DFT results

Within PBEsol (partly with r2SCAN force constants) + T-matrix and Boltzmann transport, Ge on P's site in zinc-blende InP [F-43m] (charge -1, no free-carrier scattering, 1e20 defects/cm³) (remark: the same calculation in r2SCAN missed its lab check on dopants that give free carriers; the defect's scattering is probably a little low) is found to have a mean phonon-defect scattering rate (0.5 THz) of 0.020 ns⁻¹, a mean phonon-defect scattering rate (1 THz) of 0.69 ns⁻¹, a mean phonon-defect scattering rate (1.5 THz) of 36 ns⁻¹, a mean phonon-defect scattering rate (2 THz) of 37 ns⁻¹ and a mean phonon-defect scattering rate (3 THz) of 1.7 ns⁻¹. Within PBEsol (partly with r2SCAN force constants) + T-matrix and Boltzmann transport, a Sb_{C} center in 4H-silicon carbide (4H, 1×10²⁰ cm⁻³ neutral defects on hexagonal carbon sites, each with 1 unpaired electron) (remark: the same calculation in r2SCAN missed its lab check; leaves out scattering by the defect's spin or reorientation; from a small supercell, whose images affect the defect strongly; sensitive to a small gap between the defect's levels) is found to have a mean phonon-defect scattering rate (2 THz) of 90 ns⁻¹, a mean phonon-defect scattering rate (3 THz) of 93 ns⁻¹, a mean phonon-defect scattering rate (4 THz) of 290 ns⁻¹, a mean phonon-defect scattering rate (6 THz) of 49 ns⁻¹, a mean phonon-defect scattering rate (8 THz) of 110 ns⁻¹ and a mean phonon-defect scattering rate (12 THz) of 120 ns⁻¹. P on O's site in wurtzite BeO [P63mc] (neutral, 1 unpaired electron, 1e20 defects/cm³) was studied in r2SCAN + T-matrix and Boltzmann transport (remark: this method missed its lab check; leaves out scattering by the defect's spin or reorientation; the change in the bonds probably reaches beyond the atoms calculated), where its mean phonon-defect scattering rate (3 THz) equals 15 ns⁻¹, its mean phonon-defect scattering rate (4 THz) equals 90 ns⁻¹, its mean phonon-defect scattering rate (6 THz) equals 240 ns⁻¹, its mean phonon-defect scattering rate (8 THz) equals 270 ns⁻¹, its mean phonon-defect scattering rate (12 THz) equals 140 ns⁻¹ and its mean phonon-defect scattering rate (16 THz) equals 150 ns⁻¹. A Pd_{Ge} center in zinc-blende GeSi (ordered approximant, 1×10²⁶ neutral defects/m³) was studied in r2SCAN + T-matrix and Boltzmann transport (remark: this method missed its lab check; rough, as its electronic state depends on the k-points; the real, disordered material conducts heat much less well; rough, as an atom is too loosely held to be harmonic), where its mean phonon-defect scattering rate (0.5 THz) equals 10 ns⁻¹, its mean phonon-defect scattering rate (1 THz) equals 130 ns⁻¹, its mean phonon-defect scattering rate (1.5 THz) equals 41 ns⁻¹, its mean phonon-defect scattering rate (2 THz) equals 120 ns⁻¹, its mean phonon-defect scattering rate (3 THz) equals 94 ns⁻¹ and its mean phonon-defect scattering rate (4 THz) equals 82 ns⁻¹.